According to PBEsol, Hf3TaSiC (Aem2) has an electronic DOS in a window of about ±0.4 eV centered on the Fermi energy of 0.429 states/eV per atom, a G_Hill of 121.8 GPa, a Young's modulus E in the Hill approximation of 298.8 GPa, a Poisson's ratio (Voigt–Reuss–Hill average) of 0.226, a longitudinal wave speed cL in a polycrystal of 5.074 km/s and a polycrystalline transverse sound velocity of 3.018 km/s.
According to PBEsol, Ca2Mg10Al3Ga (C2) has an electronic DOS in a window of about ±0.4 eV centered on the Fermi energy of 0.379 states/eV per atom.
At the SOGGA level, MoTi4HfN6 (C2/m) shows an electronic DOS in a window of about ±0.4 eV centered on the Fermi energy of 0.402 states/eV per atom.
According to vdW-DF-cx, the neutral Os vacancy in Os2Th (Fd-3m) (24-atom cell) has an electronic DOS in a window of about ±0.4 eV centered on the Fermi energy of 1.036 states/eV per atom.